{"compound": "ScOs2", "space_group": "P63/mmc, #194", "system": "averaged over orientations, single crystal with fully diffuse surfaces", "method": "RPBE + a Boltzmann size-effect model", "remark": "not checked against measurements; its bulk resistivity comes from a calculation that missed its lab check; the mean free path is too short for Boltzmann transport to be reliable", "thin-film resistivity at 295 K and 5 nm thickness [μΩ-cm]": 96.2, "thin-film resistivity at 295 K and 10 nm thickness [μΩ-cm]": 88.6, "thin-film resistivity at 295 K and 20 nm thickness [μΩ-cm]": 85.0, "thin-film resistivity at 295 K and 50 nm thickness [μΩ-cm]": 83.0}
{"compound": "cubic Laves phase Al2Lu", "space_group": "Fd-3m, #227", "system": "(001) top surface, current along [110], single crystal with fully diffuse surfaces", "method": "r²SCAN + a Boltzmann size-effect model", "remark": "not checked against measurements; its bulk resistivity comes from a calculation that missed its lab check", "thin-film resistivity at 295 K and 5 nm thickness [μΩ-cm]": 33.0, "thin-film resistivity at 295 K and 10 nm thickness [μΩ-cm]": 27.0, "thin-film resistivity at 295 K and 20 nm thickness [μΩ-cm]": 23.7}
{"compound": "Nb", "space_group": "Im-3m", "system": "averaged over orientations, single crystal with fully diffuse surfaces", "method": "RPBE + a Boltzmann size-effect model", "remark": "the phonons aren't converged", "thin-film resistivity at 295 K and 5 nm thickness [μΩ-cm]": 21.6, "thin-film resistivity at 295 K and 10 nm thickness [μΩ-cm]": 19.5, "thin-film resistivity at 295 K and 20 nm thickness [μΩ-cm]": 18.5, "thin-film resistivity at 295 K and 50 nm thickness [μΩ-cm]": 18.0}
{"compound": "L12 ScPd3", "space_group": "Pm-3m", "system": "(110) top surface, current in that plane and perpendicular to [001], single crystal with fully diffuse surfaces", "method": "r²SCAN + a Boltzmann size-effect model", "remark": "not checked against measurements; its bulk resistivity comes from a calculation that missed its lab check", "thin-film resistivity at 295 K and 5 nm thickness [μΩ-cm]": 31.5, "thin-film resistivity at 295 K and 10 nm thickness [μΩ-cm]": 22.7, "thin-film resistivity at 295 K and 20 nm thickness [μΩ-cm]": 17.3}